ordered Na0.5Li0.5AsSe2 (No. 8), uniaxial strain ∥ [010]: +2%
functional: PBEsol
theoretical smallest direct gap: 0.543 eV

HfSnO4 (No. 30)
functional: PBE0@PBE
theoretical smallest direct gap: 5.569 eV

Pb3HfZr2S9 (P3m1)
functional: HSE06@PBE
theoretical smallest direct gap: 1.960 eV

WTe2, sheet
functional: PBE0@PBE
theoretical smallest direct gap: 2.422 eV

alpha-SnS (No. 62)
functional: LAK
theoretical smallest direct gap: 1.467 eV
lab value: smallest direct gap 1.3 eV (orthorhombic, bulk)

moissanite-6H (SiC), initial structure: P63mc, variant 2
functional: GFN1-xTB (tight binding)
theoretical smallest direct gap: 2.961 eV
lab value: SiC (cubic, F-43m): smallest direct gap 6.0 eV (300 K)

AlB5N6 (P-62m), +1.5% biaxial strain in the (0001) plane
functional: GFN1-xTB (tight binding)
theoretical smallest direct gap: 1.974 eV

Cd3Zn3STe5 (No. 8)
functional: LDA
theoretical smallest direct gap: 0.669 eV

Sr2HfSnO6 (No. 123), under an applied pressure of 5 GPa
functional: PBEsol
theoretical smallest direct gap: 3.371 eV

ScAlO3 (No. 12)
functional: WC
theoretical smallest direct gap: 4.375 eV

Cu6SnMoS8 (Pm), +1% biaxial strain in the (001) plane
functional: rev-vdW-DF2
remark: doubtful: the gap is so narrow that the bands may be crossed or inverted
theoretical smallest direct gap: 0.533 eV

PbSnI4 (R-3m), +1% biaxial strain in the (0001) plane
functional: optB88-vdW
theoretical smallest direct gap: 2.004 eV

HfZrN2O (No. 8), (010)-plane biaxial strain: +3%
functional: LDA
theoretical smallest direct gap: 1.868 eV

InGa2P3 (No. 44)
functional: HSE06@PBE
theoretical smallest direct gap: 1.798 eV

defect chalcopyrite CdGa2Se4
functional: LDA (VWN)
theoretical smallest direct gap: 1.234 eV
lab value: smallest direct gap 2.41 eV (direct, optical absorption)

GaGe2SbS5 (No. 156)
functional: HSE06
theoretical smallest direct gap: 0.832 eV